CrMoN4 (chromium molybdenum nitride) (Pmmn); DFT-r2SCAN; net magnetic moment: 0.00 μB per atom
monazite-type strontium chromate; DFT-r2SCAN; net magnetic moment: 0.00 μB per atom
Tm4HfN5 (thulium hafnium nitride) (I4/m); DFT-r2SCAN (remark: 4f moments left out); net magnetic moment: 0.00 μB per atom
AgTeO3 (P21/m); DFT-r2SCAN; net magnetic moment: 0.00 μB per atom
ZnHfN2 (zinc hafnium nitride) (P3m1); DFT-HSE06; net magnetic moment: 0.00 μB per atom
intermetallic ScHfTi (P-6m2); DFT-r2SCAN; net magnetic moment: 0.00 μB per atom
Cu2GeO3 (Pnma); DFT-r2SCAN; net magnetic moment: 0.00 μB per atom
Ti2Mg4O3N3 (P-3m1); DFT-PBEsol; net magnetic moment: 0.00 μB per atom
NiSi4P3 (R3m); DFT-r2SCAN; net magnetic moment: 0.00 μB per atom
intermetallic MgHg4Cd3 (I4/mmm); DFT-r2SCAN; net magnetic moment: 0.00 μB per atom
Sn4Ge25 (tin germanide) (I-4); DFT-r2SCAN; net magnetic moment: 0.00 μB per atom
LiTaSF4 (Imm2); r2SCANh; net magnetic moment: 0.00 μB per atom
ZnCdHg2SeS3 (Pmm2); r2SCAN+rVV10; net magnetic moment: 0.00 μB per atom
lithium metaborate (P-4m2); DFT-r2SCAN; net magnetic moment: 0.00 μB per atom
AlVO4 (P-1); r2SCAN+rVV10; net magnetic moment: 0.00 μB per atom
Zn2CdGe3As2P4 (Fdd2); DFT-r2SCAN; net magnetic moment: 0.00 μB per atom